Computed values

With DFT (r2SCAN), we obtain for trigonal SSeZr (P3m1, #156) an electron effective mass m* of 0.62 mₑ.
With r²SCAN+rVV10, we obtain for monoclinic O6ThTi2 (C2/c, #15) (+1% axial strain in the [010] direction) an electron effective mass m* of 3.11 mₑ.
Calculations on cubic CdF3Rb (Pm-3m, #221) (ε_biax = -2.25% in the (110) plane) with WC yield an electron effective mass m* of 0.42 mₑ.
With GFN1-xTB (tight binding), we obtain for hexagonal MoS4W (P-6m2, #187) (-2% axial strain in the [11-20] direction) (remark: doubtful: it relaxed to a cell whose proportions differ from the given one's by over 8%) an electron effective mass m* of 0.91 mₑ.
With GLLB-SC, we obtain for rhombohedral BiAlO3 (R3c) (+1.2% uniaxial strain along [0001]) an electron effective mass m* of 0.43 mₑ.
With r²SCAN+rVV10, we obtain for monoclinic AlGaIn3N8Y3 (Cm, #8) an electron effective mass m* of 0.20 mₑ.
With MS2, we obtain for cubic GeO4Sn (F-43m, #216) an electron effective mass m* of 0.27 mₑ.
Calculations on tetragonal AlGa2N4Y (P-42m, #111) with optB88-vdW yield an electron effective mass m* of 0.22 mₑ.
Calculations on monoclinic Au3RbS2 (C2/m, #12) with PBE+D3(BJ) yield an electron effective mass m* of 0.38 mₑ.
Calculations on trigonal InN6Sc2Y3 (P3m1, #156) with WC yield an electron effective mass m* of 0.30 mₑ.
Calculations on Ba2ZrPbO6 (P4/mmm) with DFT (PBE) yield an electron effective mass m* of 0.29 mₑ.
Calculations on tetragonal CdCl6K2Pb (P4/mmm, #123) with DFT (PBEsol) yield an electron effective mass m* of 0.39 mₑ.
Calculations on orthorhombic CdGeO4Zn (Imma, #74) with DFT (PBEsol) yield an electron effective mass m* of 0.20 mₑ.
With r²SCAN+rVV10, we obtain for orthorhombic CsFeS2 (Immm, #71) (+1.5% axial strain in the [010] direction) (remark: doubtful) an electron effective mass m* of 4.65 mₑ.
With DFT (r2SCAN), we obtain for hexagonal MoSeTe (P-6m2, #187) an electron effective mass m* of 0.70 mₑ.
With DFT (PBE), we obtain for a two-dimensional (2D) nanosheet of MoS2 (uniaxially strained by +0.5% along a shortest lattice vector) an electron effective mass m* of 0.44 mₑ.